First-principles data

Formula & Space group & System & Method & Remark & Result \\
\hline
amorphous In-Zn mixed oxide with a molar In-to-Zn ratio of 1:2 & - & Zn atom (bonded to 4 O; 3.41 Å from the defect) at interstitial H (charge -1; as H on metal; nearest metals Zn at 1.9 Å, In at 1.9 Å, Zn at 1.9 Å, Zn at 3.2 Å and Zn at 3.2 Å) & HSE06 on r2SCAN geometries & such values missed their lab check; a learned potential made the glass; usually not the lowest form at this charge; includes a lasting rearrangement of the glass; the sign means little, as η is near 1 & C_Q(⁶⁷Zn) -16.2 MHz \\
α-cristobalite SiO2(101) with a single-silanol density of 4.9 nm⁻² & - & band of the Si-O stretch of OH bonded to Ga and Si (one mode per cell) at the reacting site after the step O-SiMe3* + GaMe3 → O-GaMe2* + SiMe4 (earlier: SiMe3(NMe2) binds at O-H and loses NMe2 as HNMe2), 1.6 nm² cell & rev-vdW-DF2 & the product may have lower forms & average bond length for the stretching mode 1.674 Å \\
Sb5/4H-SiC(0001):H (one H on each top-layer Si) & - & lowest form found, unreacted with the surface & rev-vdW-DF2 & the same calculation in r2SCAN+rVV10 missed its lab check; rests on an intact structure that is metastable against reacting with the surface & binding energy per atom relative to isolated adatoms (positive = bound) 2.21 eV; detachment energy of one atom to an isolated adatom 1.60 eV \\
wurtzite Zn0.67Mg0.33O containing 4.17 at.% beryllium relative to total cations & - & stress-free, one quasi-random Zn30Mg16Be2O48 cell, uniform polarization reversal through the layered hexagonal structure & DFT (LDA) & not checked against measurements & polarisation switching barrier 67.2 meV per formula unit; energy offset of the reversed-polarization state from the starting state, without dopant migration -1.1 meV per formula unit; P_s along c (ΔP/2) 86.0 μC/cm² \\
monoclinic HfO2 & P21/c & Rh on Hf's site, charge 0, spin 1/2, about C1 symmetry, nucleus: Rh with 6 O at 1.91 to 2.17 Å, part of the defect and with the most spin & DD-PBE0 on HSE06 geometries & - & spin density integrated over the atom's Voronoi cell 0.743 electrons \\
monoclinic ZrO2 & - & Ti(Zr)–C(O) pair, charge +1, spin 1/2, on the O site with 3 Zr at a mean 2.09 Å, about C1 symmetry, nucleus: Zr with 6 O at 2.04 to 2.28 Å and 1 C at 2.39 Å, 2.39 Å from the atom with the most spin & DFT-HSE06 & hardly checked against measurements for such a metal; this charge is never the stable one; the isotropic part is numerically unsure by about 3 MHz; the isotropic part lacks core polarization & a_iso(⁹¹Zr) -12.6 MHz \\
am-Ga2O3 & - & Ga atom (bonded to 4 O; 3.90 Å from the defect) at an O vacancy holding one H (charge +1; as H on metal; the missing O was bonded to 3 Ga; nearest metals Ga at 1.9 Å, Ga at 2.0 Å, Ga at 2.4 Å, Ga at 2.8 Å and Ga at 3.6 Å) & DFT-r2SCAN & not checked against measurements; a learned potential made the glass; without the cell's charged background, about 0.2 eV higher per unit of positive charge; with the core hole its sign may differ & Ga 1s XPS binding energy shift (initial-state approximation) referenced to the mean of all Ga sites in the defect-free film 0.13 eV; initial-state chemical shift of the Ga 1s XPS binding energy from the same atom's defect-free value 0.09 eV \\
amorphous InGaZnO4 of low density (4.75 g/cm³) & - & Zn atom (bonded to 4 O; 2.49 Å from the defect) at an O vacancy (charge 0; the missing O was bonded to 2 In and 1 Ga; nearest metals In at 1.5 Å, Ga at 1.7 Å, Zn at 2.5 Å, In at 2.7 Å and Ga at 3.0 Å) & DFT-r2SCAN & not checked against measurements; a learned potential made the glass; includes a lasting rearrangement of the glass; with the core hole its sign may differ & Zn 1s XPS binding energy shift (initial-state approximation) referenced to the mean of all Zn sites in the defect-free film -0.44 eV; initial-state chemical shift of the Zn 1s XPS binding energy from the same atom's defect-free value 0.20 eV \\
gallium nitride GaN & - & Mg(Ga)–Mg(Ga) pair, charge -1, spin 1/2, about Cs symmetry, nucleus: Ga with 4 N at 1.91 to 1.96 Å, 3.7 Å from the atom with the most spin, mean of 2 alike & r2SCAN on HSE06 geometries & - & C_Q(⁶⁹Ga) -11.4 MHz; spin density integrated over the atom's Voronoi cell -0.001 electrons \\
hydroxylated α-Al2O3(0001) surface with 15.3 bridging OH groups per nm² & - & band of the symmetric Ru-C stretch of CH bonded to two C and Ru (one mode per cell) at the reacting site after the step O-H* + RuCp2 → O-Ru(C5H5)* + CpH, 1.4 nm² cell & DFT-PBEsol & not checked against measurements; the product may have lower forms; less sure, as it couples to atoms that were held & IR intensity per cell with the field normal to the surface 3.8 km/mol \\
polar orthorhombic Hf0.5Zr0.5O2 (space group Pca2_1) with 6.25% of the cations replaced by Ba and 6.25% by W & - & stress-free, one quasi-random Hf14Zr14Ba2W2O64 cell, single domain, axis 1 the long one and 3 along the polarization as counted from fluorite & DFT-r2SCAN & not checked against measurements; uncertain, as one strain is very soft & piezoelectric charge constant d33 -3.2 pm/V; piezoelectric charge constant d31 -15.1 pm/V; piezoelectric charge constant d32 -2.4 pm/V; piezoelectric charge constant d15 -11.5 pm/V; piezoelectric charge constant d24 11.4 pm/V \\
cubic Y2O3 & - & point defect Co(Y), on the Y site with 6 O neighbours at a mean 2.28 Å, net spin 3 μB at charge -1 and 2 μB at charge -2, in a metastable form at charge -1 & DFT-HSE06 & a real capture probably passes through an excited state; one vibration describes it poorly; such barriers missed their lab check, and real ones can be far lower & classical electron capture barrier at charge -1 from the configuration coordinate diagram 0.18 eV; Marcus barrier for conduction-band electron capture by the -1 charge state 0.11 eV \\
H3PO4-mediated Si–O bond scission in the SiO2 model cluster Si(OSiH3)(OH)2-OSiH3 in water & - & 1 further explicit water, etchant at 1 mol/L, a second alternative to the lowest path found, associative path & ωB97M-V/C-PCM//B3LYP-D4 & this method missed its lab check; a structure keeps a stray imaginary mode & effective activation Gibbs energy at 25 °C (maximum rise above the lowest preceding minimum, reactants included) 88.2 kJ mol⁻¹ \\
bilayer of PtSSe (S-Pt-Se from the bottom) in AbC AbC stacking & - & sites lettered from the bottom, anions in capitals & DFT (LDA) & not checked against measurements & calculated electronic band gap 0.24 eV \\
bixbyite In2O3 & Ia-3 & interstitial Si, charge +4, no free-carrier scattering & r2SCAN + T-matrix and Boltzmann transport & this method missed its lab check on dopants that give free carriers; the defect's scattering is probably a little low; rough, as it's largely extrapolated to long waves & phonon heat conductivity for 1 × 10²¹ defects per cubic centimeter at 300 K 4.15 W/(m K) \\
TiN & Fm-3m & Os migration by the vacancy mechanism, on N's site, paired with a vacancy of N & RPBE on r2SCAN geometries & the same calculation in r2SCAN missed its lab check & activation energy for diffusion with a frozen-in vacancy concentration 2.02 eV \\
Zn2SiO4 in non-crystalline form & - & reaction Si-O + H2 → Si-H + H-O of one molecule with one Si-O bond, at one 1.61 Å bond picked as typical, with the attacked Si bonded to 4 O, and the leaving O to 1 Si and 2 Zn at angles of 118° and 148° to the bond, with the molecule beside it, before it reacts & r2SCAN+rVV10 & a learned potential made the glass & QTAIM charge of the attacked Si center 3.22 e; partial charge (Bader) on the leaving O -1.50 e; Bader effective charge of the attacking H atom from the molecule -0.05 e; QTAIM charge of the transferred H atom 0.05 e \\
O vacancy decorated with 2 H atoms near the amorphous La2O3/amorphous HfO2 interface & - & 0.5 Å into the amorphous HfO2 from interface 1 & DFT-HSE06 & one site in one model; a metastable level; the glass itself may hold the carrier; this method missed its lab check & (0/-1) charge transition level above the VBM of amorphous La2O3 4.43 eV; (-1/-2) charge transition level above the VBM of amorphous La2O3 4.11 eV \\
reaction Ru(acac)2(CO)2* → Ru(acac)2(CO)* + CO* on Ru(0001) precovered with 5.0 CH3 per nm² & - & 1.59 nm² cell, acac: acetylacetonate & optB88-vdW//rev-vdW-DF2 & the same calculation in rev-vdW-DF2 missed its lab check on clean surfaces' barriers & E_a from the adsorbed reactant 0.24 eV; ΔE_TS relative to the clean surface (gas-phase reference for both) 1.05 eV \\
β-Si3N4 & P63/m & H(i)–V(N) pair, on the N site with 3 Si neighbours at a mean 1.73 Å, net spin 1 μB at charge +1 and 0 μB at charge 0, in a metastable form at charge +1 & DFT-HSE06 & one charge is never the lowest (negative U); such energies were too low in their lab check & vertical transition energy for radiative electron capture, initial charge state +1 3.28 eV; E_abs for hole photoemission to the valence band from q = +1 (vertical) 2.49 eV \\
amorphous In-Ga oxide (In:Ga = 1:5) & - & O atom (bonded to 3 Ga; 3.76 Å from the defect) at interstitial H (charge +1; as a hydroxyl; nearest metals Ga at 2.5 Å, In at 2.6 Å, Ga at 2.6 Å, In at 2.6 Å and Ga at 2.7 Å) & HSE06 on r2SCAN geometries & such values missed their lab check; a learned potential made the glass & ¹⁷O quadrupolar coupling constant C_Q 6.94 MHz \\
hexagonal GeO2 & - & point defect Bi(Ge) & DFT-r2SCAN & - & nearest-neighbour Bi–O distance, charge state 0 2.11 Å; Δr(Bi) from the lattice site, q = 0 0.18 Å; nearest-neighbour Bi–O distance, charge state -1 2.11 Å; Δr(Bi) from the lattice site, q = -1 0.69 Å \\
reactant-side complex (gas-phase protolysis, TaCl2F3 + HCl → TaCl3F2 + HF) & - & singlet & ωB97X-D3(BJ) & - & ΔS(298 K, 1 bar) relative to separated reactants -126.4 J/(mol K); net Hirshfeld charge on the first reactant moiety -0.22 e \\
an extra Ag atom in amorphous AlN & - & charge +1, mean over cells & DFT-r2SCAN & a learned potential made the glass & QTAIM charge of Ag at the transition state of migration 0.11 e; total magnetic moment at the transition state of migration 0.0 μB; nearest-neighbor distance of Ag at the transition state of migration 2.18 Å; strain energy of the amorphous host at the migration saddle point 2.25 eV \\
InSb (F-43m) with Zn on 3.12% of the In sites (4.5×10²⁰ cm⁻³) & - & periodic array of neutral dopants, at the undoped r2SCAN+rVV10 lattice, no spin-orbit coupling & DFT-r2SCAN & not checked against measurements & E_F depth below E_V (undoped host in the RBA, same hole density p) 0.200 eV; rigid-band density of states at the Fermi level of the undoped host at the same hole concentration 3.6e+21 per eV per cm³ \\
the aqueous cleavage of the Zn-S bond of Zn(OH)(H2O)2-SH (a cluster model of ZnS) by H3PO4 & - & 3 further explicit waters, etchant at 1 mol/L, a second alternative to the lowest path found, a path on which the metal first binds the new group & LC-ωPBE-D3(BJ)/SMD//B3LYP-D4 & this method missed its lab check; the metal has fewer neighbors than in many solids, so may react far more easily than its film; the metal may hold too few waters; ωB97M-V's barriers on metals are below measured ones & effective activation Gibbs energy at 25 °C (maximum rise above the lowest preceding minimum, reactants included) 71.4 kJ mol⁻¹ \\
wurtzite AlN & P63mc & Ca on Al's site next to Ca on Al's site, charge 0, spin 1, about C1 symmetry, nucleus: Al with 4 N at 1.86 to 1.90 Å, 3.81 Å from the atom with the most spin & PBEsol on HSE06 geometries & - & ²⁷Al C_Q 4.75 MHz; spin density integrated over the atom's Voronoi cell -0.002 electrons \\
amorphous In-Ga mixed oxide with a molar In-to-Ga ratio of 1:2 & - & O atom (neighbours Ga at 2.11 Å (which has 5 O), In at 2.18 Å (6 O), In at 2.18 Å (6 O), In at 2.31 Å (5 O)), defect-free, quenched sample 2, 1 eV broadening, energy scale calibrated to ZnO's measured peak & LAK with a full core hole on r2SCAN geometries & such values missed their lab check; a learned potential made the glass & X-ray absorption onset E_onset at the O K edge (0.25 Mb criterion) 531.33 eV; O K-edge XAS centroid (528–548 eV) 538.08 eV; E_peak (O K-edge XAS, peak 1 of 3) 533.6 eV; photon energy of O K-edge absorption peak 2 of 3 538.4 eV; position of the 3rd of 3 oxygen K-edge X-ray absorption peaks 545.8 eV \\
clean Mo(110) surface & - & O atom (in C5H13O2Si; bonded to C and Si, and to 2 Mo of the surface) of reacted Si(nPr)(OMe)3 (split into C5H13O2Si (on Mo) and CH3O (on Mo)), coverage 0.65 per nm² & r2SCAN ΔSCF on r2SCAN+rVV10 geometries & not checked against measurements; other products may be lower & core-level O 1s binding-energy shift (relative to O bonded to C and Si in gaseous Si(nPr)(OMe)3, after adding the adsorbate-free surface's work function) -0.31 eV \\
HfZrO4 & Pc & Ga on Hf's site next to Ta on Hf's site, polar orthorhombic phase, Hf and Zr in alternate (001) planes, charge 0 & DFT-r2SCAN & such values missed their lab check & oxygen 1s initial-state chemical shift in binding energy, referenced to the perfect lattice and averaged over the 2 atoms in the higher-valued of 2 distinct sets lying 2.9 Å from the centre of the defect 0.29 eV; O 1s binding-energy shift from the defect-free crystal in the initial-state approximation (average of 2 atoms 3.3 Å from the defect center) -0.01 eV; initial-state ΔBE(O 1s) vs. defect-free crystal (single atom at r = 3.4 Å from defect center) 0.04 eV; initial-state ΔBE(O 1s) vs. defect-free crystal (single atom at r = 3.7 Å from defect center) 0.53 eV; initial-state ΔBE(O 1s) vs. defect-free crystal (single atom at r = 3.8 Å from defect center) -0.12 eV; initial-state ΔBE(O 1s) vs. defect-free crystal (single atom at r = 4.9 Å from defect center) 0.03 eV \\
amorphous Ga-Zn mixed oxide with a molar Ga-to-Zn ratio of 5:1 & - & O atom (bonded to 1 Ga and 2 Zn; to 2 Ga and 2 Zn without the defect; 2.28 Å from the defect) at an O vacancy (charge 0; the missing O was bonded to 2 Ga and 1 Zn; nearest metals Ga at 1.2 Å, Ga at 1.6 Å, Zn at 2.5 Å, Ga at 3.1 Å and Ga at 3.3 Å) & DFT-r2SCAN & such values missed their lab check; a learned potential made the glass & ¹⁷O quadrupolar coupling constant C_Q 3.93 MHz; EFG asymmetry parameter η 0.27 \\
C & Fd-3m & C(i)–Mg(C) pair, charge -1, C1 but nearly Cs symmetry, atom: the defect's C, with 4 C and 1 Mg as neighbours & DFT-r2SCAN & - & Einstein wavenumber ν̃_E in the stiffest direction with the remaining atoms held fixed 1129 cm^-1; Einstein wavenumber along the intermediate principal axis (all other atoms fixed) 962 cm^-1; Einstein wavenumber along the softest principal axis (all other atoms fixed) 918 cm^-1 \\